formula & symmetry & functional & calculated E_gap [eV] \\
\hline
ZrSn2O6 & Pnnm, no. 58 & HSE06 hybrid DFT & 3.6 \\